Calculated properties

With r2SCAN, we obtain for BaCa2Au2 in Cmc21 a CIE 1976 lightness of 87, a redness (a*) of -4, a CIELAB b* of 12 and a metric chroma C*$_{ab}$ of 13. Calculations on ScFe$_{2}$Si$_{2}$ in I4/mmm, #139 with r2SCAN yield a CIE 1976 lightness of 75, a redness (a*) of 1, a CIELAB b* of 4 and a metric chroma C*$_{ab}$ of 4. With r2SCAN, we obtain for LiFe$_{6}$Ge$_{4}$ in R-3m, #166 a CIE 1976 lightness of 77, a redness (a*) of 1, a CIELAB b* of 0.00 and a metric chroma C*$_{ab}$ of 1. With r2SCAN, we obtain for Sc$_{2}$ZrAu$_{6}$ in C2/m, #12 a CIE 1976 lightness of 75, a redness (a*) of 1, a CIELAB b* of 2 and a metric chroma C*$_{ab}$ of 2. Calculations on MgCoRuP2 in I-4m2 with r2SCAN yield a CIE 1976 lightness of 77, a redness (a*) of 4, a CIELAB b* of 17 and a metric chroma C*$_{ab}$ of 17. With r2SCAN, we obtain for Mg$_{5}$In$_{2}$Sn in Immm, #71 a CIE 1976 lightness of 92, a redness (a*) of 0.00, a CIELAB b* of 0.00 and a metric chroma C*$_{ab}$ of 0.00. With r2SCAN, we obtain for LaRhGa$_{2}$ in Cmmm, #65 a CIE 1976 lightness of 76, a redness (a*) of 7, a CIELAB b* of 5 and a metric chroma C*$_{ab}$ of 8. With r2SCAN, we obtain for SrBeAs$_{2}$ in Fmm2, #42 a CIE 1976 lightness of 66, a redness (a*) of -3, a CIELAB b* of 6 and a metric chroma C*$_{ab}$ of 7. Calculations on Sr$_{2}$YPt$_{4}$In$_{3}$ in P-4m2, #115 with r2SCAN yield a CIE 1976 lightness of 77, a redness (a*) of 3, a CIELAB b* of 9 and a metric chroma C*$_{ab}$ of 10. Calculations on MnCo$_{2}$PtN in P4/mmm, #123 with r2SCAN yield a CIE 1976 lightness of 78, a redness (a*) of -5, a CIELAB b* of 3 and a metric chroma C*$_{ab}$ of 6. With r2SCAN, we obtain for VW$_{2}$Ir$_{3}$ in Pmmm, #47 a CIE 1976 lightness of 81, a redness (a*) of -2, a CIELAB b* of -2 and a metric chroma C*$_{ab}$ of 3. With r2SCAN+rVV10, we obtain for Ga$_{2}$GeTe$_{4}$ in I-42m, #121 a CIE 1976 lightness of 66, a redness (a*) of 1, a CIELAB b* of -5 and a metric chroma C*$_{ab}$ of 5. With r2SCAN, we obtain for CaCuF$_{6}$ in R-3m, #166 a CIE 1976 lightness of 53, a redness (a*) of -9, a CIELAB b* of -7 and a metric chroma C*$_{ab}$ of 11. With r2SCAN, we obtain for Ti3Sn in Pm-3n a CIE 1976 lightness of 78, a redness (a*) of -1, a CIELAB b* of 3 and a metric chroma C*$_{ab}$ of 4. With r2SCAN, we obtain for Ba$_{3}$Pd$_{4}$P$_{4}$ in Pmmm, #47 a CIE 1976 lightness of 64, a redness (a*) of 0.00, a CIELAB b* of -2 and a metric chroma C*$_{ab}$ of 2. With r2SCAN, we obtain for Sr$_{2}$CuZn$_{4}$Ga$_{3}$ in P-4m2, #115 a CIE 1976 lightness of 83, a redness (a*) of -6, a CIELAB b* of 7 and a metric chroma C*$_{ab}$ of 9. With r2SCAN, we obtain for VFeIrGa in F-43m, #216 a CIE 1976 lightness of 78, a redness (a*) of 4, a CIELAB b* of -1 and a metric chroma C*$_{ab}$ of 4. Calculations on LaPt$_{6}$Ga$_{4}$ in P-6m2, #187 with r2SCAN yield a CIE 1976 lightness of 78, a redness (a*) of 2, a CIELAB b* of 2 and a metric chroma C*$_{ab}$ of 3. With r2SCAN, we obtain for Nb$_{3}$Co$_{4}$Ga$_{2}$ in P-3m1, #164 a CIE 1976 lightness of 80, a redness (a*) of 0.00, a CIELAB b* of -3 and a metric chroma C*$_{ab}$ of 3. With r2SCAN, we obtain for Y4HfZn5 in P4/mmm a CIE 1976 lightness of 76, a redness (a*) of -1, a CIELAB b* of 0.00 and a metric chroma C*$_{ab}$ of 1. Calculations on Ca$_{3}$Zn$_{2}$In$_{4}$ in C2/m, #12 with r2SCAN yield a CIE 1976 lightness of 83, a redness (a*) of 2, a CIELAB b* of 7 and a metric chroma C*$_{ab}$ of 8. Calculations on Mg5AuIn4 in P4/mmm with r2SCAN yield a CIE 1976 lightness of 93, a redness (a*) of 2, a CIELAB b* of 3 and a metric chroma C*$_{ab}$ of 3. With r2SCAN, we obtain for MgPdPt6 in P4/mmm a CIE 1976 lightness of 88, a redness (a*) of -1, a CIELAB b* of 5 and a metric chroma C*$_{ab}$ of 5. Calculations on Hf$_{2}$IrCu in P4/mmm, #123 with r2SCAN yield a CIE 1976 lightness of 77, a redness (a*) of -2, a CIELAB b* of 11 and a metric chroma C*$_{ab}$ of 12. With r2SCAN, we obtain for Pd$_{3}$Zn in I4/mmm, #139 a CIE 1976 lightness of 84, a redness (a*) of 1, a CIELAB b* of 3 and a metric chroma C*$_{ab}$ of 3. With r2SCAN+rVV10, we obtain for PdZr2Te4 in C2/m a CIE 1976 lightness of 69, a redness (a*) of 0.00, a CIELAB b* of 6 and a metric chroma C*$_{ab}$ of 6. Calculations on La$_{3}$N$_{2}$ in R-3m, #166 with r2SCAN+rVV10 yield a CIE 1976 lightness of 58, a redness (a*) of 9, a CIELAB b* of 5 and a metric chroma C*$_{ab}$ of 11. Calculations on LaAg$_{8}$Ga$_{4}$ in I4/mmm, #139 with r2SCAN yield a CIE 1976 lightness of 86, a redness (a*) of -1, a CIELAB b* of 4 and a metric chroma C*$_{ab}$ of 4. With r2SCAN+rVV10, we obtain for La$_{2}$PtAs in Cmcm, #63 a CIE 1976 lightness of 71, a redness (a*) of 1, a CIELAB b* of 1 and a metric chroma C*$_{ab}$ of 2. With r2SCAN, we obtain for Mg$_{2}$HfZn$_{9}$ in R-3m, #166 a CIE 1976 lightness of 82, a redness (a*) of -2, a CIELAB b* of -2 and a metric chroma C*$_{ab}$ of 2. Calculations on CaAl$_{2}$ in Imma, #74 with r2SCAN yield a CIE 1976 lightness of 82, a redness (a*) of -2, a CIELAB b* of -1 and a metric chroma C*$_{ab}$ of 3. With r2SCAN, we obtain for Ag$_{2}$AuZn$_{6}$ in C2/m, #12 a CIE 1976 lightness of 90, a redness (a*) of 4, a CIELAB b* of 7 and a metric chroma C*$_{ab}$ of 8.